Calculated properties

* ilmenite-type SnZnO3 (R-3, rhombohedral), Zn-site Ca (Ca_Zn), on 1 of 8 sublattice sites: DFT (PBEsol) substitution energy -3.47 eV
* NiCoMo2Si2 (R3m, rhombohedral), Si-site Sn (Sn_Si) (4-fold site), on 1 of 8 sublattice sites: vdW-DF2 (remark: doubtful: it includes the strain energy of another functional's geometry) substitution energy 0.70 eV
* IrTaSi (Pnma, orthorhombic), Ir-site Pb (Pb_Ir), on 1 of 8 sublattice sites: r²SCAN+SOC substitution energy 6.56 eV
* Pd2AuSn (P4/mmm), Cd substituting for Sn, 1 in 8: hybrid DFT (HSE06) substitution energy -0.24 eV
* MoTa5 (C2/m, monoclinic), Ta-site Hf (Hf_Ta) (site 3 of 3), on 1 of 20 sublattice sites: DFT (r2SCAN) substitution energy 0.39 eV
* kesterite SnZnCu2S4, Zn-site Fe (Fe_Zn), on 1 of 4 sublattice sites: hybrid DFT (HSE06) substitution energy 0.20 eV
* CsCl-type RuSi (Pm-3m, cubic), Ru-site Sb (Sb_Ru), on 1 of 16 sublattice sites: MACE-MPA-0 (machine-learned potential) substitution energy 5.68 eV
* CaLaFeSnO6 (Pc), N substituting for O (site 6 of 6), 1 in 24: hybrid DFT (HSE06) (remark: not the ground state) substitution energy 5.12 eV
* SrRuIrSi2 (I-4m2), Ag substituting for Ru, 1 in 5: PET-OMAD-S (machine-learned potential) substitution energy 1.51 eV
* chalcopyrite InCuTe2, In-site Sr (Sr_In), on 1 of 8 sublattice sites: DFT (r2SCAN) (remark: doubtful) substitution energy -1.33 eV
* Al3Pt2 (P-3m1, trigonal), Al-site Ga (Ga_Al) (6-fold site), on 1 of 27 sublattice sites: DFT (PBEsol) substitution energy 0.60 eV
* Al3Co2Nb (P4/mmm, tetragonal), Al-site Zn (Zn_Al) (8-fold site), on 1 of 12 sublattice sites: r²SCAN+rVV10 substitution energy 1.10 eV
* MnMgRb2F6 (P4/mmm, tetragonal), Mg-site Ag (Ag_Mg), on 1 of 4 sublattice sites: optB88-vdW (remark: not the ground state; doubtful: it includes the strain energy of another functional's geometry) substitution energy 6.28 eV
* ZnKSb (P-6m2, hexagonal), Zn-site In (In_Zn), on 1 of 8 sublattice sites: DFT (r2SCAN) substitution energy 0.79 eV
* tetragonal NbKO3, K-site Na (Na_K), on 1 of 8 sublattice sites: DFT (PBEsol) substitution energy 0.30 eV
* CuAu-ordered InCuS2 (P-4m2, tetragonal), In-site Te (Te_In), on 1 of 8 sublattice sites: SevenNet-l3i5 (machine-learned potential) substitution energy 2.25 eV
* In2Cu3Pd3 (Pmmm, orthorhombic), In-site Ge (Ge_In), on 1 of 8 sublattice sites: DFT (r2SCAN) substitution energy 0.59 eV
* Cu2Ba3Cs2Sb2S10 (P-1, triclinic), S-site Te (Te_S) (site 1 of 5), on 1 of 20 sublattice sites: r²SCAN+D3(BJ) (remark: doubtful: it includes the strain energy of another functional's geometry) substitution energy 1.03 eV
* Sn2Ge3C (P3m1, trigonal), C-site N (N_C), on 1 of 4 sublattice sites: LAK (remark: doubtful: it includes the strain energy of another functional's geometry) substitution energy -0.71 eV
* NaLaS2O8 (P-1), Sr substituting for La, 1 in 4: DFT (PBEsol) substitution energy 3.60 eV
* Cu3AsS4 (Pmn21, orthorhombic), As-site Pt (Pt_As), on 1 of 4 sublattice sites: hybrid DFT (HSE06) substitution energy 1.58 eV
* Z-phase CrNbN, N-site B (B_N), on 1 of 8 sublattice sites: optB88-vdW (remark: doubtful: it includes the strain energy of another functional's geometry) substitution energy 2.32 eV
* delta-WN (P-6m2, hexagonal), N-site B (B_N), on 1 of 18 sublattice sites: DFT (r2SCAN) substitution energy -1.51 eV
* Mn4Co3 (R-3), Cd substituting for Mn (next to 6 Co and 2 Mn), 1 in 16: DFT (r2SCAN) substitution energy 1.29 eV
* Cs3MoO3F3 (R3), W substituting for Mo, 1 in 4: DFT-LDA (remark: doubtful: it includes the strain energy of another functional's geometry) substitution energy -0.60 eV
* Al3CuAs2Se2 (P-4m2, tetragonal), As-site S (S_As), on 1 of 8 sublattice sites: DFT (PBEsol) substitution energy 0.22 eV
* RuO2 (P42/mnm, tetragonal), Ru-site Na (Na_Ru), on 1 of 8 sublattice sites: DFT (PBEsol) substitution energy -0.20 eV
* MoTi2CrN4 (P3m1, trigonal), Cr-site Fe (Fe_Cr), on 1 of 4 sublattice sites: hybrid DFT (HSE06) (remark: doubtful: it includes the strain energy of another functional's geometry) substitution energy -1.70 eV
* Au2Ag7Sn3 (Amm2), Li substituting for Au, 1 in 6: PET-OMat-S (machine-learned potential) substitution energy -0.72 eV
* IrY2Si2 (C2/m, monoclinic), Ir-site Ag (Ag_Ir), on 1 of 6 sublattice sites: r²SCAN+rVV10 substitution energy 1.90 eV
* NbSrNO2 (Ima2, orthorhombic), N-site S (S_N), on 1 of 6 sublattice sites: PET-OMat-S (machine-learned potential) substitution energy 0.27 eV
* Al4In3As4Sb3 (Cm, monoclinic), Al-site Mg (Mg_Al) (site 4 of 4), on 1 of 12 sublattice sites: DFT-LDA (remark: doubtful: it includes the strain energy of another functional's geometry) substitution energy 0.22 eV